Calculated properties

rev-vdW-DF2 predicts that the reaction Ti(NH2)(HI)I* → Ti(NH2)I* + HI* on N/Ti-terminated TiN(100) (remark: this method puts whole depositions too far uphill) has a ΔEr (each adsorbed species calculated separately) of 0.21 eV.

rev-vdW-DF2 on r2SCAN+rVV10 geometries predicts that the reaction Si-Si + H2O → Si-OH + H-Si of one molecule with one Si-Si bond in x = 1.5 composition of a-SiOₓ modeled by Si44O66 (at one 2.31 Å bond picked as typical, with the attacked Si bonded to 1 O and 3 Si, and the leaving Si to 3 O and 1 Si at angles of 105°, 111° and 116° to the bond) (remark: the same calculation in r2SCAN+rVV10 missed its lab check on reaction energies; the glass is a bond-switching model) has an energy change on reaction, starting from the free gas and the gas-free glass (negative when favoured) of -0.21 eV.